Calculated properties

r²SCAN+rVV10 run on free-standing h-BN monolayer with one B vacancy, the 3 atoms bordering it swapped for O, plus one Sr adatom, at the saddle point for penetration through the sheet finished: shortest Sr-N distance = 2.67 Å, deformation energy of the sheet = 8.82 eV